Computed values

## monoclinic Mo3WTe8 [Pm], uniaxially strained by -1% along [010]
PBE+D3(BJ) results
mean atomic volume: 24 Å3/atom

## rhombohedral Sc2LaBO6 [R32]
PET-OMAD-S (machine-learned potential) results
mean atomic volume: 12 Å3/atom

## Ca2ZrMnBi4 [P-4m2]
RPBE results
mean atomic volume: 30 Å3/atom

## trigonal VWN2 [P3m1]
PBE results
mean atomic volume: 10 Å3/atom